Q: What does DFT-HSE06 give for CsK2As in Fm-3m?
A: The theoretical least direct gap is 1.73 eV.

Q: What does DFT-r2SCAN give for CsWO3F in P1?
A: The volume is 17 Å³/atom.

Q: What does r²SCAN+rVV10 give for VCuNa2S4 in No. 111?
A: The energy of formation is -1.0 eV/atom.

Q: What does DFT-r2SCAN give for VTlO2F2 in No. 40?
A: The net moment is 0.0 μB/atom.